{"formula": "alpha-quartz SiO₂", "sg": "P3₂21", "case": "F_O-Zr_Si, q = 0, S = 1/2, approximately C1 symmetry", "xc": "hybrid DFT (HSE06)", "remark": "this charge is never the stable one", "summed spin population Σρ(F) [electrons]": 0.10, "summed spin population Σρ(O) [electrons]": 0.23, "summed spin population Σρ(Si) [electrons]": 0.18, "summed spin population Σρ(Zr) [electrons]": 0.48}
{"formula": "o-HfO₂", "sg": "Pca2₁", "case": "F_O-Ti_Hf, +2 charge state, spin-1/2, at the O site with 3 Hf neighbors at an average distance of 2.10 Å, near-C1 symmetry", "xc": "r2SCAN on HSE06 geometries", "remark": "the electron may be partly the host's own", "summed spin population Σρ(F) [electrons]": 0.00, "summed spin population Σρ(Hf) [electrons]": -0.02, "summed spin population Σρ(O) [electrons]": 1.05, "summed spin population Σρ(Ti) [electrons]": -0.03}
{"formula": "rutile SnO₂", "sg": "P4₂/mnm", "case": "F_O-In_Sn, +1 charge state, S = 1/2, symmetry close to Cs", "xc": "r2SCAN on HSE06 geometries", "summed spin population Σρ(F) [electrons]": 0.00, "summed spin population Σρ(In) [electrons]": -0.01, "summed spin population Σρ(O) [electrons]": 1.03, "summed spin population Σρ(Sn) [electrons]": -0.03}
{"formula": "wurtzite GaN", "case": "F_N-Li_Ga, +1 charge state, S = 1/2, symmetry close to Cs", "xc": "DD-PBE0 on HSE06 geometries", "summed spin population Σρ(F) [electrons]": 0.00, "summed spin population Σρ(Ga) [electrons]": -0.01, "summed spin population Σρ(Li) [electrons]": 0.02, "summed spin population Σρ(N) [electrons]": 0.99}